At the r²SCAN level, the (010) surface of TaWMo2 [Immm] (4.5 Å film) shows a surface energy of 3.07 J/m².
At the PBEsol level, NiCrP (010) [#62] (3.5 Å film) (remark: not the ground state) shows a surface energy of 2.29 J/m².
At the PBEsol level, Rh₆VTi₅ (001) [#71] (6.0 Å film) shows a surface energy of 2.38 J/m².
At the PBEsol level, the (010) surface of YTaN2 [Pnma] (6.4 Å film) shows a surface energy of 2.25 J/m².
At the r²SCAN level, Al₂Cu₃Pt₂ (112̄0) [#160] (6.9 Å film) shows a surface energy of 1.58 J/m².
According to r2SCAN+D3(BJ)-ATM, Be₂MgN₂ (101̄1) [#164] (13.6 Å film) has a surface energy of 1.46 J/m².
At the PBEsol level, the (010) surface of YHOS [P21/m] (3.9 Å film) shows a surface energy of 0.63 J/m².
According to PBEsol, TiSrN₂ (100) [#129] (5.8 Å film) has a surface energy of 1.39 J/m².